DFT results

Formula	Symmetry	Theory	Result	measured
Cd₃SiO₅	P4/nmm	r2SCAN	ρ_calc 6.35 g cm⁻³; E_compound − E_competing phases 1 meV atom⁻¹; E_coh per atom 4.34 eV per atom	-
Se	C2/m	r2SCAN+D3	ρ_calc 5.11 g cm⁻³; E_compound − E_competing phases 89 meV atom⁻¹	Se (grey, P3121): density 4.81 g/cm³
TlBa2NbO6	Fm-3m	r2SCAN	ρ_calc 7.40 g cm⁻³; E_compound − E_competing phases -25 meV atom⁻¹; E_coh per atom 5.56 eV per atom	-
scheelite-type ZnCaF₄	-	r2SCAN	ρ_calc 3.97 g cm⁻³; E_compound − E_competing phases 13 meV atom⁻¹; E_coh per atom 4.58 eV per atom	-